{"compound": "fluorinated (1̄11) surface of monoclinic HfO₂ with 18.3 F atoms per nm²", "system": "Si atom (bonded to 3 H and N) of intact adsorbed SiH3(NiPr2), coverage 0.76 per nm²", "method": "PBEsol ΔSCF on r²SCAN+rVV10 geometries", "remark": "not checked against measurements; the surface is metastable, as it has a lower form; a bond of the surface opens", "core-level Si 2p3/2 binding-energy shift (relative to Si bonded to 3 H and N in gaseous SiH3(NiPr2)) [eV]": 0.36}